First-principles data

Compound & Space group & System & Functional & Remark & Result \\
\hline
LaSnSbO6 & P312 & - & PBEsol, on the structure from HSE06, of the electrons alone & - & refractive index in PBEsol 1.997; birefringence in PBEsol 0.082 \\
KSrF$_3$ & #161 & - & r2SCAN, for one domain at 0 K & - & size of the longitudinal piezoelectric coefficient d along c 6.1 pC/N \\
In$_2$TeSe$_2$ & #109 & gap: own, wavelength: 589, thickness: 500 & PBEsol with independent particles and PBEsol's gap, at long wavelengths & - & long-wave refractive index by independent particles 2.80; long-wave birefringence by independent particles 0.013 \\
NbS$_2$I$_2$ & #2 & - & HSE06 hybrid DFT & - & theoretical least direct gap 2.25 eV \\
Hg2CdSnF6 & Pnnm & - & r2SCAN with independent particles and HSE06's gap & - & electronic permittivity by independent particles 3.59; Abbe number 12.7; spread of the onset of absorption between polarisations 0.13 eV; absorption coefficient at 589 nm 0.00 per μm \\
TlY$_2$O$_2$ & #139 & - & r2SCAN meta-GGA & - & width of the clear window above the lowest plasmon 0.14 eV; width of the hyperbolic range of photon energy 1.85 eV; chroma C* 46; lightness L* 70; redness a* 27; yellowness b* 37 \\
Li2AlCl5 & P2_1 & - & r2SCAN+rVV10 & without LO-TO splitting & highest zone-center phonon frequency 520 cm⁻¹ \\
KLaPdO$_3$ & #12 & - & r2SCAN+rVV10 & - & lowest optical vibration 91 cm⁻¹; highest vibration at Γ, with the longitudinal shift 700 cm⁻¹; total width of the hyperbolic ranges 387 cm⁻¹ \\
ThAg$_2$Bi$_2$ & #164 & - & r2SCAN meta-GGA & - & theoretical band gap 0.57 eV \\
KCu2S2 & P-3m1 & - & r2SCAN+rVV10 & - & ratio of the second-greatest to the greatest of the three principal plasma energies 1 \\
Pd$_3$CdH & #221 & - & r2SCAN meta-GGA & - & volume 13.2 Å³ per atom \\
LiBaSn$_3$ & #63 & - & r2SCAN meta-GGA & - & net magnetic moment 0.00 μB per atom \\